Computed values

Lu2PtAl3 (space group R-3m), on the lattice of La2PtAl3 | HSE06 | calculated bandgap 0.00 eV
SSeSn<sub>4</sub>Te<sub>2</sub> (space group R3m) | BLYP | conduction-band effective mass 0.26 m_e
BaAl2Si2O8 (space group P-3) | HSE06 | calculated bandgap 6.73 eV
Zr4NiSi (space group I422) | r²SCAN | ρ<sub>ab</sub> (phonon-limited, 300 K) 119.5 micro-ohm cm | c-axis resistivity due to electron-phonon scattering at room temperature 74.73 micro-ohm cm | electron-phonon interaction constant lambda 0.718 | electron mean free path (EMFP) at room temperature 1.778 nm
NScTi (space group P-6m2) | PET-OMAD-S (machine-learned potential) | formation energy -1.29 eV per atom
Br<sub>4</sub>Cs<sub>4</sub>FrH (space group I4/m), uniaxial strain ∥ [100]: +1.5% | r²SCAN | calculated minimum vertical band gap 3.610 eV
CrF<sub>6</sub>Y (space group R-3), in the BiCrF<sub>6</sub> lattice | r2SCAN50 | net magnetization 0.38 μ_B/atom
Al<sub>2</sub>As<sub>2</sub>In<sub>2</sub>NP (space group Amm2) | r²SCAN | atomic volume 21.2 A^3/atom
Mg<sub>2</sub>SeTe<sub>3</sub>Zn<sub>2</sub> (space group P-4m2), in the Cd<sub>2</sub>Zn<sub>2</sub>SeTe<sub>3</sub> lattice | LDA (remark: without LO-TO splitting) | highest Γ-point phonon frequency 310 1/cm
MoNb<sub>2</sub> (space group I4/mmm) | PBEsol | lowest optical phonon frequency at Γ (imaginary shown as negative) 188.7 1/cm | ρ<sub>ab</sub> (phonon-limited, 300 K) 7.655 micro-ohm cm | c-axis resistivity due to electron-phonon scattering at room temperature 9.774 micro-ohm cm | electron-phonon interaction constant lambda 0.502 | electron mean free path (EMFP) at room temperature 7.996 nm
RuWNbC₃ (space group Cm) | PET-OMAD-S (machine-learned potential) | G<sub>VRH</sub> 182.2 GPa | isotropic Young's modulus in the Voigt–Reuss–Hill (VRH) scheme 459.9 GPa | VRH Poisson's ratio 0.262 | longitudinal acoustic velocity (polycrystalline average) 7.148 km/s | aggregate shear-wave velocity V<sub>S</sub> 4.057 km/s | Debye temperature Θ<sub>D</sub> from the average sound velocity 616.2 K
CGeSi<sub>2</sub> (space group P3m1), under biaxial strain of +0.8% in the (0001) plane | HSE06 | calculated bandgap 0.00 eV
Ca<sub>2</sub>InPd<sub>2</sub> (space group Immm) | PET-OMAD-S (machine-learned potential) | atomic volume 22.3 A^3/atom
Ta8Al (space group I4/mmm), -1% biaxial strain in the (001) plane | PET-OMAD-S (machine-learned potential) | E<sub>strain</sub> 2.017 meV atom⁻¹ | avg. in-plane stress (+ = tension) -1.931 GPa
GeHfSiZr<sub>3</sub> (space group C2) | PET-MAD-S 1.6 (machine-learned potential) | G<sub>VRH</sub> 73.37 GPa | isotropic Young's modulus in the Voigt–Reuss–Hill (VRH) scheme 181.1 GPa | largest normal-mode wavenumber at the simulation cell's Brillouin-zone center 304.6 1/cm | energy of mixing ΔE<sub>mix</sub> (reference states: Hf<sub>4</sub>GeSi and Zr<sub>4</sub>GeSi, both in space group I422) 2.529 meV atom⁻¹ | VRH Poisson's ratio 0.234 | longitudinal acoustic velocity (polycrystalline average) 5.205 km/s
CdMg<sub>6</sub>S<sub>7</sub> (space group R3m) | DD-RSH-CAM | calculated minimum vertical band gap 4.338 eV